Calculations on the (001) surface of BaIr2As2 (barium iridium arsenide) (#139) with r²SCAN yield a surface energy γ of 0.59 J/m^2. With r²SCAN, we obtain for an intermetallic LaPd2In(10-12) slab (#194) a surface energy γ of 1.04 J/m^2.